thermal ALD of ScSi on Sc/Si-terminated ScSi(010) (axes c < a < b) from Sc(Me-amd)Cp2, then SiH3CH3, doses: 10 Pa for 2 s then 100 Pa for 10 s, with 5 s purges, Me-amd: N,N'-dimethylacetamidinate by a mean-field microkinetic model on r2SCAN+rVV10//rev-vdW-DF2 (worse than guessing on published processes) (remark: this model missed its lab check; the model has no silicide that is richer in Si; the precursor already loosens a ligand as it lands; the model has no sink for the precursor's carbon, so any that stays limits growth; no growth of ScSi, with solid SiC favoured; that may be false, as this functional puts deposition too far uphill) => net Sc growth per cycle (100 °C) 0.00 atoms/nm², net Sc growth per cycle (200 °C) 0.00 atoms/nm², net Sc growth per cycle (300 °C) 0.00 atoms/nm², net Sc growth per cycle (400 °C) 0.00 atoms/nm²